Simulation summary

the reaction CH2CHCHC* → CHCHCHC* + H* on Si-terminated tetragonal WSi2(112) | harmonic transition-state theory on rev-vdW-DF2 (remark: this method missed its lab check on barriers) | log₁₀(k_−1/s⁻¹), reverse step, per site with θ = 1 for each reacting adsorbate, T = 300 °C: 3.5
gas-phase dissociative ionization e⁻ + Rh(CO)(CNMe) → Rh(CO) + CNMe⁺ + 2 e⁻, CNMe: methyl isocyanide | r²SCAN-D4//ωB97X-D3(BJ) (remark: not checked against measurements) | thermodynamic threshold energy at 0 K: 13.04 eV
superlattice of alternating (001) layers of rock-salt MgO and BeO, alternating 1 and 1 cation planes, zero stress | DFT-LDA (remark: not checked against measurements; the rock-salt cell is probably only metastable) | energy ΔE relative to a phase-separated mixture of 0.5 MgO (B1) and 0.5 BeO (B4): 505.7 meV per formula unit
cubic carbon [Fd-3m], As interstitial (As_i) | DFT (r2SCAN) (remark: this charge state isn't settled) | Q_Bader(As), q = +2: 1.73 e
amorphous Ga-Zn-O with Ga:Zn = 1:5, O atom (bonded to 2 Ga and 1 Zn; 2.90 Å from the defect) at an O vacancy holding one H (charge +1; as H on metal; the missing O was bonded to 2 Ga and 1 Zn; nearest metals Ga at 1.7 Å, Zn at 1.8 Å, Ga at 3.0 Å, Zn at 3.5 Å and Zn at 3.5 Å) | DFT (r2SCAN) (remark: such values missed their lab check; a learned potential made the glass; includes a lasting rearrangement of the glass) | ¹⁷O NMR quadrupolar coupling parameter C_Q: 4.99 MHz | electric field gradient asymmetry parameter: 0.61
diamond cubic silicon [Fd-3m], B–vacancy pair (BSi–VSi), trigonal C_3v center, charge q = +1 | DFT (r2SCAN) | mean bond length d_B–Si from the defect B to its 3 nearest Si atoms (64-atom host supercell, 1×1×1 k-mesh): 2.043 Å | total magnetic moment (spin contribution): 0 μ_B
amorphous Ga-Zn-O with Ga:Zn = 5:1, O atom (bonded to 3 Ga; 2.65 Å from the defect) at an O vacancy (charge +2; the missing O was bonded to 3 Ga and 1 Zn; nearest metals Ga at 1.9 Å, Zn at 2.4 Å, Ga at 2.4 Å, Ga at 2.5 Å and Ga at 3.2 Å) | DFT (r2SCAN) (remark: not checked against measurements; a learned potential made the glass; without the cell's charged background, about 0.2 eV higher per unit of positive charge; with the core hole its sign may differ) | initial-state oxygen 1s core-electron binding energy minus its mean value in the film without defects: 0.72 eV | O 1s binding energy shift without final-state effects, relative to the same atom in the absence of the defect: 0.23 eV
regular Ge–Ge bond near the Ge(001)/GeO2 interface, 1.1 Å into the Ge from interface 1, total charge 0, reaction: Ge-Ge + H2O → Ge-OH + H-Ge | RPBE + transition-state theory with a kT/h prefactor (remark: one path at one site in one model; an end point may not be fully relaxed; not checked against measurements) | order of magnitude, log10(k/s⁻¹), of the forward rate with zero-point vibrational energy correction at 125 °C: -14.8 | order of magnitude, log10(k/s⁻¹), of the forward rate with zero-point vibrational energy correction at 400 °C: -3.3 | decadic logarithm of the ZPVE-corrected rate constant of the reverse reaction in s⁻¹ at 125 °C: 4.9 | decadic logarithm of the ZPVE-corrected rate constant of the reverse reaction in s⁻¹ at 400 °C: 8.4
amorphous HfO2 surface with an OH density of 6.7 nm⁻², reaction CH3O3S* + H* → MeSO3H at a full inhibitor layer of methanesulfonic acid (bound by MeSO3H + OH* → CH3SO3* + H2O; 4.2 per nm²), surface cell area 1.19 nm² | transition-state theory on optB88-vdW//r²SCAN+rVV10 (remark: r2SCAN+rVV10 missed its lab check on layers' densities and losses; a higher saddle may lie on the way; one patch of a glass that a learned potential made) | forward Arrhenius activation energy at 250 °C: 1.14 eV | log10 of the first-order rate constant of the forward reaction in s⁻¹ at 250 °C: 3.1
elementary step CHCHCH* + * → C2H2* + CH* on Ni(111) | harmonic transition-state theory on rev-vdW-DF2 (remark: this method missed its lab check on barriers; the saddle has no imaginary mode on a rigid slab; the barrier may be too low, as DFT didn't follow the whole path) | log10(kf/s⁻¹) at 200 °C: 5.3 | log10(kf/s⁻¹) at 300 °C: 6.6 | log10(kf/s⁻¹) at 400 °C: 7.6 | log₁₀(k_−1/s⁻¹), reverse step, per site with θ = 1 for each reacting adsorbate, T = 300 °C: 3.7
perovskite CaTiO3 with 2 Y for Ti and 1 O vacancy in 8 formula units, lowest arrangement found, stress-free, space group P1, pseudocubic axes a ≤ b ≤ c | r²SCAN+rVV10 (remark: not checked against measurements) | cell parameter a: 3.861 Å | unit cell parameter b: 3.878 Å | unit cell parameter c: 4.009 Å | V per formula unit: 60.02 Å³ | average bond angle at the anions bridging octahedra: 147.4 ° | max. cell-angle deviation from 90°: 0.5 °
bare W(110) surface, reaction [C4H10O3P]H* + Hf(OtBu)4 → [C4H10O3P]Hf(OtBu)3* + tBuOH (Hf(OtBu)4 = tetrakis(tert-butoxo)hafnium) at a full inhibitor layer of butylphosphonic acid (bound by BuPO3H2 → PC4H10O3* + ½ H2; 5.4 per nm²), surface cell area 1.48 nm² | optB88-vdW//r²SCAN+rVV10 (remark: not checked against measurements; a lower path may exist; from a constrained structure, not a true saddle) | transition-state energy relative to the separated reactants: 5.30 eV | activation barrier relative to the adsorbed state: 6.51 eV
amorphous Al2O3 surface with an OH density of 7.2 nm⁻², reaction O-H* + MoO2Cl2 → O-MoO2Cl* + HCl at a full inhibitor layer of hexanethiol (bound by HexSH + OH* → C6H13S* + H2O; 4.5 per nm²), at a gas pressure of 10 Pa, in a 1.11 nm² simulation cell | transition-state theory on optB88-vdW//r²SCAN+rVV10 (remark: not checked against measurements; one patch of a glass that a learned potential made; the slab has a lower form; with estimated vibrations) | log10 of the rate constant from the adsorbed state in s⁻¹ at 400 °C: 2.4
otherwise H-covered 4H-SiC(11-20), reaction C2H5* → H* + C2H4(g) (β-hydride elimination; the group's β H atom goes to the Si atom that bore the alkyl) at two bonded surface atoms (Si-C2H5 and C-H), 1.07 nm² cell | transition-state theory on r²SCAN+rVV10 (remark: not checked against measurements) | log10 of k in 1/s for the activated step at a temperature of 1100 °C: -2.7 | log10 of k in 1/s for the activated step at a temperature of 1350 °C: -0.1 | log10 of k in 1/s for the activated step at a temperature of 1600 °C: 1.8
silanol-terminated SiO2 (α-cristobalite, (101) face) with 4.9 single ≡Si–OH sites per nm², C atom (in C12H15HfO; bonded to H, 2 C and Hf; one of 8 alike) of the adsorbed product of the step O-Hf(MeCp)2(OMe)* + H2O → O-Hf(MeCp)2(OH)* + MeOH (earlier: Hf(MeCp)2Me(OMe) binds at O-H and loses Me as CH4), surface concentration Γ = 0.61 nm⁻² | r²SCAN ΔSCF on r²SCAN+rVV10 geometries (remark: not checked against measurements; the product may have lower forms) | core-level C 1s binding-energy shift (relative to C bonded to H, 2 C and Hf in gaseous Hf(MeCp)2Me(OMe), 1.42, 1.42 and 2.50 Å from its heavy neighbours): 0.47 eV | initial-state part of the C 1s shift (relative to C bonded to H, 2 C and Hf in gaseous Hf(MeCp)2Me(OMe), 1.42, 1.42 and 2.50 Å from its heavy neighbours): 0.98 eV | final-state (screening) part of the C 1s shift (relative to C bonded to H, 2 C and Hf in gaseous Hf(MeCp)2Me(OMe), 1.42, 1.42 and 2.50 Å from its heavy neighbours): -0.51 eV
CH2CHCHCH2 on the Al-terminated (001) surface of θ-phase CuAl2 | RPBE//rev-vdW-DF2 (remark: the same calculation in rev-vdW-DF2 missed its lab check on binding energies) | adsorption Gibbs free energy ΔG_ads(T, p) at T = 200 °C and p = 10 Pa, harmonic approximation: 0.50 eV | adsorption Gibbs free energy ΔG_ads(T, p) at T = 300 °C and p = 10 Pa, harmonic approximation: 0.80 eV | adsorption Gibbs free energy ΔG_ads(T, p) at T = 400 °C and p = 10 Pa, harmonic approximation: 1.09 eV
Si(001) 2×1 surface without co-adsorbates, reaction Cl* + H* → HCl(g) (recombinative desorption) at the two atoms of one dimer (Ge-Cl and Ge-H), 2.36 nm² supercell | transition-state theory on HSE06-D3(BJ)//r²SCAN+rVV10 (remark: r2SCAN+rVV10 missed its lab check on barriers; the products lie above the transition state) | log10 of k in 1/s for the activated step at a temperature of 400 °C: 1.1 | log10 of k in 1/s for the activated step at a temperature of 600 °C: 3.9 | log10 of k in 1/s for the activated step at a temperature of 800 °C: 5.6 | log10 of k in 1/s for the activated step at a temperature of 1000 °C: 6.8
organosilicate glass (SiCOH) with one methyl group to each Si (modelled as Si22C22O33H66), reaction Si-CH3 + HF → Si-F + CH4 of one molecule with one Si-CH3 bond, at one 1.84 Å bond picked as typical, with the attacked Si bonded to 3 O and 1 C, and the leaving C to 3 H and 1 Si at angles of 109°, 111° and 113° to the bond, before the molecule comes | r²SCAN+rVV10 (remark: the glass is a bond-switching model) | Bader effective charge of the Si being attacked: 3.15 e | AIM charge on the departing carbon atom: -0.74 e
clean CoSi2(111) with the surface stacking sequence Si/Co/Si, surface Co atom (bonded to 7 Si, and to Ti of the adsorbate; 0.5 Å below the adsorbate-free surface's top heavy atom) beside intact adsorbed TiF4, surface concentration Γ = 0.91 nm⁻² | r²SCAN+rVV10 | shortest Co–Si bond length: 2.27 Å | maximum bond distance r_max(Co–Si): 2.40 Å | distance from surface Co to the bonded Ti atom of the adsorbate: 2.45 Å
interstitial hydrogen in amorphous indium gallium zinc oxide (In:Ga:Zn = 4:1:1), sample #6, 174 atoms | HSE06 + transition-state theory with r²SCAN prefactors (remark: a learned potential made the glass; the activation energy is too high, to judge by measurements) | effective activation energy of defect diffusion, charge state +1, 100 to 400 °C: 1.65 eV | lg(D0 / cm² s⁻¹), charge state +1, Arrhenius fit over 100–400 °C: 0.1
gaseous Ga(OH2)⁻, in loosely held pieces, anion of: aquagallium | ωB97M-V//ωB97X-D3(BJ) | multiplicity of the electronic ground state: 3
Si-decorated (21-31) twin boundary in hcp Ru, Ru-site substitution, d = 0.9 Å from the GB plane, GB area per solute 0.93 nm² | DFT (r2SCAN) (remark: this method missed its lab check) | solute segregation energy, referenced to a substitutional site in bulk Ru (negative values favour segregation): -1.10 eV
wurtzite GaN co-doped with Li (8.33% of cation sites) and Si (16.7% of cation sites), no applied stress, one SQS realization with cell contents Ga36Si8Li4N48 | DFT (r2SCAN) (remark: the same calculation in HSE06 missed its lab check) | calculated band gap Eg (counting any defect levels): 1.55 eV
gas-phase ligand substitution of Ga(CH3)3 with SiH3N(CH3)2, giving Ga(N(CH3)2)(CH3)2 and releasing SiH3CH3 | transition-state theory with Eckart tunneling on r²SCAN-D4//ωB97X-D3(BJ) (remark: not checked against measurements) | log₁₀ of the rate coefficient in cm³ molecule⁻¹ s⁻¹ at 100 °C in the high-pressure limit: -23.1 | log₁₀ of the rate coefficient in cm³ molecule⁻¹ s⁻¹ at 200 °C in the high-pressure limit: -21.7 | log₁₀ of the rate coefficient in cm³ molecule⁻¹ s⁻¹ at 300 °C in the high-pressure limit: -20.6 | log₁₀ of the rate coefficient in cm³ molecule⁻¹ s⁻¹ at 400 °C in the high-pressure limit: -19.9
wurtzite GaN with Mg on 33.3% of the cation sites and Nb on 16.7% of the cation sites, stress-free, one quasi-random Ga24Mg16Nb8N48 cell | r²SCAN+rVV10 | average AIM (Bader) charge of Ga: 1.64 e | average AIM (Bader) charge of Nb: 2.35 e | average AIM (Bader) charge of Mg: 1.70 e | average AIM (Bader) charge of N: -1.78 e
gaseous SeH(OEt), name: ethoxohydridoselenium | binary-encounter-Bethe (BEB) theory on Hartree-Fock orbitals with an ωB97M-V threshold (remark: not checked against measurements) | total electron impact ionisation cross-section at 10 eV: 0.193 Å² | total electron impact ionisation cross-section at 12 eV: 0.636 Å² | total electron impact ionisation cross-section at 15 eV: 1.66 Å² | total electron impact ionisation cross-section at 20 eV: 3.99 Å² | total electron impact ionisation cross-section at 30 eV: 7.46 Å² | total electron impact ionisation cross-section at 50 eV: 10.4 Å²
alpha-As2Te3 [C2/m], Ru on As's site, on the 4i site with 6 Te neighbours at a mean 2.87 Å | r²SCAN+rVV10 | Q_Bader(Ru), q = 0: 0.08 e | Q_Bader(Ru), q = -1: 0.00 e
h-boron nitride [P63/mmc], substitutional W on the B site (WB) | r²SCAN+rVV10 with HSE06 band edges (remark: spin-orbit coupling matters here, and is left out; less sure for a partly filled d or f shell; a charge may not be stable; the host's gap may be too narrow) | (-/2-) charge transition level above the VBM: 5.44 eV | (-/2-) charge transition level below the CBM: 0.08 eV
F-terminated wurtzite ZnO(10-10) with 11.9 F/nm², ligand transfer F* + SiCl2(CH3)2 → Cl* + SiFCl(CH3)2, which hands Cl to a top Zn atom (originally bonded to 4 F and 1 O), 1.34 nm² supercell | r²SCAN+rVV10 (remark: the surface is metastable, as it has a lower form) | Cl-Zn distance of the newly formed bond in the product: 2.29 Å
clean NiSi(010) (Pnma setting, b the shortest axis), surface Ni atom (bonded to 4 Si, and to Cl and Zr of the adsorbate; level with the adsorbate-free surface's top heavy atom; one of 2 alike) beside intact adsorbed ZrCl4, surface concentration Γ = 0.89 nm⁻² | RPBE ΔSCF on r²SCAN+rVV10 geometries (remark: its lab check passed, but had no case like this; the thin slab distorts; the surface is metastable, as it has a lower form; a bond of the surface opens) | Ni 2p3/2 binding energy shift relative to the substrate peak: -0.95 eV
RhAl [Pm-3m], (111) surface, outer planes as cut: Rh/Al/Rh/Al at depths of 0.0/0.9/1.7/2.6 Å | r²SCAN+rVV10//rev-vdW-DF2 (remark: not checked against measurements) | surface energy σ (at mid-range chemical potentials): 2.98 J m-2
AlN(0001), with three F for every four top Al atoms, Cl atom (in Cl3Si; bonded to Si; Cl-Si 1.98 Å; one of 2 alike) of reacted SiCl4 (split into Cl3Si (on F) and Cl (on Al)), coverage 1.00 per nm² | r²SCAN ΔSCF on r²SCAN+rVV10 geometries (remark: not checked against measurements; the slab has an unscreened polarization field; other products may be lower) | chemical shift ΔEb of the chlorine 2p3/2 binding energy relative to chlorine bonded to silicon in SiCl4 vapour: 0.12 eV | initial-state Cl 2p3/2 chemical shift referenced to Si-bonded Cl in the free SiCl4 molecule: 0.93 eV | final-state relaxation contribution to the Cl 2p3/2 chemical shift from chlorine bonded to silicon in the free SiCl4 molecule: -0.81 eV